DFT results

Calculations on [Sr(H2O)9]²⁺ + H2PO4⁻ = [Sr(H2PO4)(H2O)7]⁺ + 2 H2O (aqueous) (ligand, in any protonation state: phosphate) with r2SCAN-D4/SMD//B3LYP-D4 with no outer waters (remark: the same calculation in ωB97M-V/SMD missed its lab check; the method's mean absolute error on like measurements is 8.8 log units) yield a binding constant expressed as log10 K at 25 °C of 3.1. With r2SCAN-D4/SMD//B3LYP-D4 with 12 explicit outer waters, we obtain for the displacement of 2 H2O from [Pd(H2O)4]²⁺(aq) by C2H7NO(aq) to form [Pd(C2H7NO)(H2O)2]²⁺(aq) (ligand, in any protonation state: ethanolamine) (remark: the same calculation in ωB97M-V/SMD missed its lab check; the method's mean absolute error on like measurements is 1.9 log units; a structure keeps a stray imaginary mode) a binding constant expressed as log10 K at 25 °C of 10.9. Calculations on the aqueous equilibrium [Ag(H2O)5]⁺ + S2O3²⁻ ⇌ [Ag(S2O3)(H2O)]⁻ + 4 H2O (ligand, in any protonation state: thiosulfate) with r2SCAN-D4/SMD//B3LYP-D4 with no outer waters (remark: the same calculation in ωB97M-V/SMD missed its lab check; the method's mean absolute error on like measurements is 8.8 log units; a structure keeps a stray imaginary mode) yield a binding constant expressed as log10 K at 25 °C of 18.5. With ωB97M-V/C-PCM//B3LYP-D4 with no outer waters, we obtain for the displacement of 2 H2O from [Ni(H2O)6]²⁺(aq) by C2H7NO(aq) to form [Ni(C2H7NO)(H2O)4]²⁺(aq) (ligand, in any protonation state: ethanolamine) (remark: the same calculation in ωB97M-V/SMD missed its lab check) a binding constant expressed as log10 K at 25 °C of 9.8. Calculations on [Ru(H2O)6]³⁺(aq) + C6H5O⁻(aq) ⇌ [Ru(C6H5O)(H2O)5]²⁺(aq) + H2O (ligand, in any protonation state: phenolate) with ωB97M-V/SMD//B3LYP-D4 with 12 explicit outer waters (remark: this method missed its lab check; the method's mean absolute error on like measurements is 1.8 log units) yield a binding constant expressed as log10 K at 25 °C of 10.6 and a standard-state reaction Gibbs free energy (25 °C) of -60.4 kJ mol⁻¹. Calculations on the aqueous-phase ligand exchange equilibrium [Al(H2O)6]³⁺ + NH2OH ⇄ [Al(NH2OH)(H2O)5]³⁺ + H2O (ligand, in any protonation state: hydroxylamine) with ωB97M-V/C-PCM//B3LYP-D4 with no outer waters (remark: the same calculation in ωB97M-V/SMD missed its lab check) yield a binding constant expressed as log10 K at 25 °C of 6.8. With LC-ωPBE-D3(BJ)/SMD//B3LYP-D4 with no outer waters, we obtain for the aqueous equilibrium [Cu(H2O)4]⁺ + NCS⁻ ⇌ [Cu(NCS)(H2O)3] + H2O (ligand, in any protonation state: thiocyanate) (remark: the same calculation in ωB97M-V/SMD missed its lab check; the method's mean absolute error on like measurements is 8.8 log units) a binding constant expressed as log10 K at 25 °C of 9.6. With PBE0-D3(BJ)/SMD//B3LYP-D4 with 12 explicit outer waters, we obtain for the aqueous complexation reaction [Pd(H2O)4]2+ + C3H4N2 = [Pd(C3H4N2)(H2O)3]2+ + H2O (ligand, in any protonation state: imidazole) (remark: the same calculation in ωB97M-V/SMD missed its lab check; the method's mean absolute error on like measurements is 2.2 log units; a structure keeps a stray imaginary mode) a binding constant expressed as log10 K at 25 °C of 12.7. Calculations on the complexation equilibrium [ScF4(H2O)2]⁻(aq) + F⁻(aq) ⇌ [ScF5(H2O)]²⁻(aq) + H2O with r2SCAN-D4/SMD//B3LYP-D4 with 12 explicit outer waters (remark: the same calculation in ωB97M-V/SMD missed its lab check; the method's mean absolute error on like measurements is 1.9 log units) yield a binding constant expressed as log10 K at 25 °C of 2.1. With PBE0-D3(BJ)/SMD//B3LYP-D4 with 12 explicit outer waters, we obtain for the complexation equilibrium [Ni(H2O)6]²⁺ + CN⁻ ⇌ [Ni(CN)(H2O)5]⁺ + H2O in water (ligand, in any protonation state: cyanide) (remark: the same calculation in ωB97M-V/SMD missed its lab check; the method's mean absolute error on like measurements is 2.2 log units) a binding constant expressed as log10 K at 25 °C of 10.4. Calculations on the complexation reaction [PtCl4(H2O)2] + Cl⁻ ⇌ [PtCl5(H2O)]⁻ + H2O in aqueous solution with r2SCAN-D4/SMD//B3LYP-D4 with 12 explicit outer waters (remark: the same calculation in ωB97M-V/SMD missed its lab check; the method's mean absolute error on like measurements is 1.9 log units) yield a binding constant expressed as log10 K at 25 °C of 0.9. With ωB97M-V/SMD//B3LYP-D4 with 12 explicit outer waters plus a DLPNO-CCSD(T) correction found without them, we obtain for the aqueous-phase ligand exchange equilibrium [Co(NH3)4(H2O)2]³⁺ + NH3 ⇄ [Co(NH3)5(H2O)]³⁺ + H2O (remark: the same calculation in ωB97M-V/SMD missed its lab check; the method's mean absolute error on like measurements is 2.3 log units) a binding constant expressed as log10 K at 25 °C of 6.1. With LC-ωPBE-D3(BJ)/SMD//B3LYP-D4 with no outer waters, we obtain for the aqueous complexation reaction [Ru(H2O)6]2+ + NH2OH = [Ru(NH2OH)(H2O)5]2+ + H2O (ligand, in any protonation state: hydroxylamine) (remark: the same calculation in ωB97M-V/SMD missed its lab check; the method's mean absolute error on like measurements is 8.8 log units) a binding constant expressed as log10 K at 25 °C of 10.0. With ωB97M-V/SMD//B3LYP-D4 with 12 explicit outer waters, we obtain for the aqueous equilibrium [Au(H2O)4]³⁺ + C2H3N3 ⇌ [Au(C2H3N3)(H2O)3]³⁺ + H2O (ligand, in any protonation state: 1,2,4-triazole) (remark: this method missed its lab check; the method's mean absolute error on like measurements is 1.8 log units) a binding constant expressed as log10 K at 25 °C of 8.9 and a standard-state reaction Gibbs free energy (25 °C) of -50.9 kJ mol⁻¹. With ωB97M-V/C-PCM//B3LYP-D4 with no outer waters, we obtain for the aqueous-phase conversion of [Cr(H2O)6]³⁺ to [Cr(C3H2O4)(H2O)4]⁺ by uptake of C3H2O4²⁻ and loss of 2 H2O (ligand, in any protonation state: malonate) (remark: the same calculation in ωB97M-V/SMD missed its lab check) a binding constant expressed as log10 K at 25 °C of 41.5. Calculations on [Pb(H2O)6]²⁺ + H2PO4⁻ = [Pb(H2PO4)(H2O)4]⁺ + 2 H2O (aqueous) (ligand, in any protonation state: phosphate) with r2SCAN-D4/SMD//B3LYP-D4 with 12 explicit outer waters (remark: the same calculation in ωB97M-V/SMD missed its lab check; the method's mean absolute error on like measurements is 1.9 log units) yield a binding constant expressed as log10 K at 25 °C of 1.7.